Simulation summary

r2SCAN run on BaAg2Al4 in Cmmm, #65 finished: real dielectric function ε_1(633 nm) = -15, optical dielectric constant (imaginary part, 633 nm) = 22
r2SCAN run on BaAu3Sn in I4mm finished: mean Bader atomic volume of barium = 26.6 Å^3, mean Bader atomic volume of gold = 26.4 Å^3, mean Bader atomic volume of tin = 22.4 Å^3
r2SCAN run on La2Zn3In3 in Pmmm, #47 finished: bulk modulus K = 54 GPa
r2SCAN run on ScMgNiRu in F-43m, #216 finished: interband part of Im ε(ω) at a photon energy of 3 eV = 12, interband part of Im ε(ω) at a photon energy of 5 eV = 7.7
r2SCAN+U run on CaLaMn2O6 in P21/m, #11 finished: avg. Bader charge (Ca) = 1.62 e, avg. Bader charge (La) = 2.16 e, avg. Bader charge (Mn) = 1.90 e, avg. Bader charge (O) = -1.26 e
r2SCAN run on FeNi8Pd3 in Pm, #6 finished: mean Bader atomic volume of iron = 10.2 Å^3, mean Bader atomic volume of nickel = 11.0 Å^3, mean Bader atomic volume of palladium = 14.9 Å^3
r2SCAN+rVV10 shifted to the HSE06 gap run on LiTlPo in P4/nmm finished: computed onset–gap separation (E_onset − E_gap) = 0.55 eV, direct-transition absorption onset at α = 10 × 10⁴ cm⁻¹ = 2.01 eV, absorption coefficient at 589 nm from direct transitions = 17 per μm, ideal PCE at 0.5 μm absorber thickness (direct transitions only) = 17.3 %
r2SCAN run on Hf6Rh7Ga16 in Fm-3m, #225 finished: Hf 5d contribution to N(E_F) in states per eV per Hf atom = 0.94, Rh 4d contribution to N(E_F) in states per eV per Rh atom = 0.44, Ga 4s contribution to N(E_F) in states per eV per Ga atom = 0.047, Ga 4p contribution to N(E_F) in states per eV per Ga atom = 0.22
r2SCAN run on Y3MgRh8 in R3m, #160 finished: volume per atom = 17.2 Å³ per atom
r2SCAN run on YAlWO6 in P-31c, #163 finished: Pugh's ratio B/G = 2.11, longitudinal sound velocity = 6.69 km s⁻¹, speed of sound (transverse waves) = 3.61 km s⁻¹, average sound velocity = 4.03 km s⁻¹, T_D = 527 K, minimal lattice thermal conductivity (k_min) = 1.5 W m-1 K-1
r2SCAN+rVV10 run on K6AtCl5 in C2/m, #12 finished: K 3p electron count per atom (filled states) = 6.0, normalized first moment of the occupied K 3p projected density of states about the VBM = -11.93 eV, At 6p electron count per atom (filled states) = 5.7, normalized first moment of the occupied At 6p projected density of states about the VBM = -0.14 eV, Cl 3p electron count per atom (filled states) = 5.8, normalized first moment of the occupied Cl 3p projected density of states about the VBM = -1.42 eV
r2SCAN+rVV10 run on BaSnAsO in P63mc finished: intensity reflection coefficient at 450 nm = 28 %, intensity reflection coefficient at 550 nm = 33 %, intensity reflection coefficient at 633 nm = 30 %, intensity reflection coefficient at 650 nm = 29 %
HSE06 run on KInGa2Br8 in P-3, #147 finished: computed band gap = 3.60 eV
r2SCAN run on Ga3Sn4 in C2/m, #12 finished: width of the photon-energy range with hyperbolic dispersion = 0.00 eV, mean interband ε″ (800–2500 nm) = 57
r2SCAN run on V5WSi2 in P-4m2, #115 finished: density of states at the Fermi energy including spin-orbit interaction = 1.14 per eV per atom, cohesion energy calculated with SO coupling = 5.48 eV per atom
r2SCAN run on SrMg3Ni in Pm-3m, #221 finished: bulk modulus K = 40 GPa